DFT results

At the r2SCAN level, tetragonal CuMg₂Zr (space group #99) shows a site-projected magnetic moment of Zr of 0.43 μ_B and a site-projected magnetic moment of Cu of 0.05 μ_B.
According to r²SCAN+rVV10, tetragonal AgI₂Tl (space group #140) has a DOS effective mass md* of the conduction band of 0.46 m₀, a Nc at 300 K of 7.8e+18 cm^-3, an energy separation between the two lowest conduction bands of 1.21 eV, a mh of 0.84 m₀, a valence band DOS mass of 0.74 m₀ and a Nv at 300 K of 1.6e+19 cm^-3.
According to r2SCAN, In2(HPO3)3 (space group P63/m) has an ab-plane effective electron mass of 0.96 m₀ and a me*[001] of 1.2 m₀.
According to r²SCAN+rVV10, monoclinic Cl₂Cs₂I₄Re (space group #12) has a calculated Eg^dir of 1.68 eV and a calculated band-gap energy (incl. SOC) of 1.43 eV.
At the r2SCAN level, orthorhombic DyNa₂O₈PW (space group #73) shows a ρ of 4.90 g/cm^3.
According to r2SCAN, orthorhombic CuF₇HfK (space group #63) has a C11 of 78.3 GPa, a C12 of 25.6 GPa, a C13 of 30.2 GPa, a C22 of 174 GPa, a C23 of 41.6 GPa and a C33 of 131 GPa.
According to r²SCAN+rVV10, orthorhombic PS₂Sr₄ (space group #63) has an average volume of strontium atoms by Bader partitioning of 21.5 Å3, an average volume of phosphorus atoms by Bader partitioning of 46.6 Å3 and an average volume of sulfur atoms by Bader partitioning of 35.9 Å3.
At the HSE06 level, trigonal Cr₃GaSe₆ (space group #156) shows a calculated E_gap of 0.00 eV.
According to r²SCAN+rVV10, monoclinic I₄LiSc (space group #12) has a cell volume per atom of 34.0 A^3/atom.
At the r²SCAN with spin–orbit coupling level, monoclinic zinc tetraphosphide (ZnP₄) (space group #14) shows a r2SCAN+SOC band gap of 0.29 eV.
According to r²SCAN+rVV10, CuHgSCl (space group Pmma) has a shortest Cu–S bond length of 2.23 Å, a shortest Cu–Cl bond length of 2.31 Å and a shortest Hg–S bond length of 2.38 Å.
At the r²SCAN+rVV10 level, triclinic IrMn₂S₆ (space group #2) shows a me* (6° from [100]) of 1.0 m₀ and an electron effective mass along an axis tilted 6 degrees from [111] of 1.8 m₀.
At the r2SCAN level, tetragonal AuSrZn₃ (space group #107) shows a volume-specific absorption cross-section σ_abs/V of a small sphere in H₂O (400–700 nm) of 22 μm²/μm³ and a volume-specific absorption cross-section σ_abs/V of a small sphere in H₂O (700–1350 nm) of 3.4 μm²/μm³.
At the r2SCAN level, orthorhombic Ga₄GdPt₂Y (space group #38) shows an absolute value of the spin moment μS at the Gd site (SOC included) of 7.05 μ_B.
At the r2SCAN level, monoclinic ordered Ag₃AuSe₁.₅S₀.₅ (space group #5) shows a cell volume per atom of 20.6 A^3/atom.
At the HSE06 level, trigonal NbO₆SnTi (space group #163) shows a calculated band-gap energy (incl. SOC) of 0.00 eV.
At the r2SCAN level, monoclinic PdPtZn₄ (space group #12) shows an E_f of -0.45 eV per atom.
At the r²SCAN+U level, Na5CoF8 (space group Cmmm) shows a valence band edge splitting ΔEv between spin channels of 0.06 eV and an E_CBM(opposite spin) − E_CBM of 4.16 eV.
According to r2SCAN, tetragonal Br₂F₄NaSb (space group #84) has an electron effective mass m* of 0.83 m₀.
According to r²SCAN+rVV10, RbAcSn2Br8 (space group P-1) has an E_f of -1.46 eV per atom.
According to r²SCAN+U+rVV10, monoclinic Mo₂O₈W (space group #12) has a DOS effective mass md* of the conduction band of 5.3 m₀, a Nc at 300 K of 3.1e+20 cm^-3, an energy separation to the next conduction band of the same spin of 0.19 eV, a mh of 1.1 m₀, a valence band DOS mass of 2.8 m₀ and a Nv at 300 K of 1.2e+20 cm^-3.
At the r²SCAN+rVV10 level, monoclinic C₁₁H₉F₂NO₃ (space group #4) shows a me* along b of 8.0 m₀ and an effective electron mass at 6° to the c direction of 20 m₀.
According to r2SCAN, tetragonal In₃MnTi₄ (space group #123) has a fractional change in magnetic moment per fractional change in volume of 10.1 and a bulk modulus under hydrostatic loading of 106 GPa.
At the r²SCAN+rVV10 level, triclinic At₂CoO₃Sb₂ (space group #2) shows an E_f of -0.97 eV per atom.
According to r²SCAN+rVV10, tetragonal AsBa₈Bi₅ (space group #82) has an E_f of -1.18 eV per atom.
At the r2SCAN level, hexagonal LaMg₂ (space group #194) shows a real part ε1 of the complex permittivity for 633 nm light of -13 and an imaginary part of the dielectric function at 633 nm of 18.
According to r²SCAN with spin–orbit coupling, triclinic B₅Ca₄H₅O₂₀Si₃ (space group #1) has a spin splitting ΔEVB of 0.00 meV and a conduction-band spin splitting of 0.00 meV.
According to r2SCAN, La3Ga (space group Pm-3m) has an interband part of Im ε(ω) at a photon energy of 0.5 eV of 55, an interband part of Im ε(ω) at a photon energy of 0.75 eV of 40, an interband part of Im ε(ω) at a photon energy of 1 eV of 49, an interband part of Im ε(ω) at a photon energy of 1.25 eV of 43, an interband part of Im ε(ω) at a photon energy of 1.5 eV of 35 and an interband part of Im ε(ω) at a photon energy of 2 eV of 30.
At the r²SCAN+rVV10 level, BaSr2Po3 (space group P-3m1) shows a 5p orbital population per Ba atom (occupied states) of 6.0, an occupied Ba 5p band centre relative to the VBM of -13.05 eV, a 6p orbital population per Po atom (occupied states) of 5.4 and an occupied Po 6p band centre relative to the VBM of -1.28 eV.
According to r2SCAN, rhombohedral PdRh₃Sc₄ (space group #166) has an average volume of scandium atoms by Bader partitioning of 10.3 Å3, an average volume of rhodium atoms by Bader partitioning of 23.6 Å3 and an average volume of palladium atoms by Bader partitioning of 22.8 Å3.
According to r2SCAN, monoclinic O₄TaTl (space group #13) has a ΔE(VB1–VB2) of 0.03 eV.
At the r²SCAN+rVV10 level, monoclinic C₁₆H₃₂N₂O₉ (space group #5) shows an E_f of -0.42 eV per atom.